Calculated properties

- Al$_2$Se$_5$ (space group #12): PET-OMAD-S+D3(BJ) (machine-learned potential) Voigt–Reuss–Hill shear modulus 19.69 GPa, E$_{Hill}$ 48.69 GPa, Hill-averaged Poisson ratio 0.236
- Al$_7$Co$_2$Fe$_2$ (space group #12): PBEsol+SOC calculated electronic band gap 0.00 eV
- Co$_9$MoTi$_2$ (space group #160), neutral $\mathrm{Vac_{Co}}$ (site 1 of 3), 36-atom supercell: DFT (r2SCAN) DOS within ~0.4 eV of E$_F$ 1.050 states/eV per atom
- SrMgZnGe2 (space group I-4m2), (100) surface, 8.8 Å film: SG4 DOS within ~0.2 eV of E$_F$ 0.340 states/eV per atom
- TaBa$_2$RbO$_5$ (space group #71), (1 0 0) slab, 4.0 Å thick film: DFT (r2SCAN) ionisation energy 3.70 eV
- PtCr$_2$WN (space group #123): PBEsol+DMFT largest long-lived d-shell local moment in the paramagnetic state 0.831 μB, maximum equal-time d-shell moment 2.182 μB
- Al$_3$TiZr$_2$ (space group #194): EAM (force field) K$_0$ 105 GPa
- Ti$_2$K$_2$O$_5$ (space group #12), (0 1 0) slab, 7.5 Å thick film: r2SCAN+D3(BJ)-ATM ionisation energy 5.68 eV
- ZnPt$_2$SrGe, (100) film, ≈9-Å-thick layer with the outermost Pt substituted by Pd, indices in the ordered crystal's lattice basis: BEEF-vdW calculated electronic band gap 0.00 eV
- ZrSn3S6Se2 (space group P3m1): DFT (LDA) calculated widest band gap in the vicinity of the Fermi level 0.328 eV, calculated ε(lowest unoccupied) − ε(highest occupied) 0.328 eV
- Ge4Si11C (space group Cm), neutral Si vacancy (site 3 of 11), 32-atom cell, from the pure elements: DFT (LDA) (remark: doubtful: it includes the strain energy of another functional's geometry) formation enthalpy 2.03 eV
- Ti3AuAl2 (space group Cmmm): PET-MAD-S 1.6 (machine-learned potential) ΔE$_f$ -0.48 eV per atom
- AcFI2, Te substituting for I in a sheet, 1 in 18: DFT (r2SCAN) a-axis lattice constant 4.444 angstrom, distance between the outermost atomic planes 4.676 angstrom, average distance from the dopant site to its 6 nearest neighbors 3.497 angstrom, per-atom area change ΔA/A$_0$ -0.362 %
- BiSnSe$_3$ (space group #11), (0 1 0) slab, 8.1 Å thick film: hybrid DFT (HSE06) CBM depth below vacuum 3.88 eV
- stannite SnHgCu$_2$Se$_4$, $\mathrm{Cd_{Cu}}$, 1 out of 8: DFT (r2SCAN) ΔE$_{sub}$ -0.22 eV
- La$_2$MgO$_4$ (space group #64), (1 1 0) slab, 7.5 Å thick film: hybrid DFT (HSE06) mean nearest-neighbour distance 2.117 angstrom, z$_{max}$ − z$_{min}$ of the slab's atomic positions 6.918 angstrom, smallest interatomic separation 1.960 angstrom
- cotunnite HfO$_2$ (space group #62), $\mathrm{Ru_{Hf}}$, 1 out of 8: DFT (r2SCAN) ΔE$_{sub}$ 9.33 eV
- ordered Ba$_2$SeI$_{0.5}$Br$_{0.5}$ (space group #10), $\mathrm{Te_{Se}}$ (site 2 of 2), 1 out of 8: rev-vdW-DF2 DOS within ~0.4 eV of E$_F$ 0.495 states/eV per atom
- NiPSe$_3$ (space group #12), sheet, 2L: DFT (r2SCAN) (remark: not the ground state) maximum local spin moment 1.365 μB
- AlB2-type VB$_2$, (10$\bar{1}$1) slab, 11.7 Å thick film: hybrid DFT (HSE06) DOS within ~0.2 eV of E$_F$ 0.230 states/eV per atom
- VHf$_6$As$_2$ (space group #157), $\mathrm{Ta_{Hf}}$ (12-fold site), 1 out of 18: DFT-PBEsol ΔE$_{sub}$ 0.18 eV
- delafossite CuSmO$_2$: PBEsol+SOC DOS within ~0.2 eV of E$_F$ 1.376 states/eV per atom, maximum local spin moment 5.009 μB, largest single-atom μ$_{orb}$ (magnitude) 1.800 μB
- Ag$_3$Ni$_5$ (space group #65): hybrid DFT (HSE06) calculated electronic band gap 0.00 eV
- ordered HgSe$_{0.2}$Te$_{0.8}$ (space group #8): DFT-PBEsol calculated ε(lowest unoccupied) − ε(highest occupied) 0.000 eV
- WTiO4 (space group P21212), (100) surface, 9.3 Å film: DFT (LDA) ionisation energy 5.68 eV
- AlAu$_2$, (110) film, ≈8-Å-thick layer: DFT (r2SCAN) (remark: doubtful) electron work function 4.70 eV
- Al$_5$Ni$_3$Pt$_2$ (space group #123), (1 1 0) slab, 4.2 Å thick film: optPBE-vdW (remark: doubtful: it includes the strain energy of another functional's geometry) γ$_{surf}$ 1.38 J/m²
- CoPd2Al3 (space group P4/mmm), (101) surface, 11.1 Å film: DFT (r2SCAN) DOS within ~0.2 eV of E$_F$ 0.456 states/eV per atom, spin polarization near E$_F$ -8.95 %, maximum local spin moment 0.853 μB
- EuAl3B4O12 (space group R32), F substituting for O (site 2 of 3), 1 in 24: DFT-PBEsol ΔE$_{sub}$ -0.72 eV
- HoH$_2$O$_2$Cl (space group #11): hybrid DFT (HSE06) maximum local spin moment 3.965 μB
- Nb2IrSi2 (space group P4/mbm), (100) surface, 12.2 Å film: rMGGAC DOS within ~0.2 eV of E$_F$ 0.512 states/eV per atom
- Sr2HfS4 (space group Pbam): hybrid DFT (HSE06) ΔE$_f$ -2.09 eV per atom